First-principles data

According to rev-vdW-DF2, the elementary step cyclo[CH(O)CH2CH2CHCHCH2CH2CH]* → cyclo[CCH2CH2CH(O)CHCH2CH2CH]* + H* on the Rh(111) surface (remark: this method missed its lab check) has a forward barrier E_a,fwd, referenced to the adsorbed reactant of 0.28 eV.
At the optB88-vdW//rev-vdW-DF2 level, the reaction SiH2Cl* → SiH2* + Cl* on Si-terminated tetragonal MoSi2(112) (remark: the same calculation in rev-vdW-DF2 missed its lab check; the saddle is mainly another motion than the bond's breaking) shows a forward barrier E_a,fwd, referenced to the adsorbed reactant of 0.76 eV.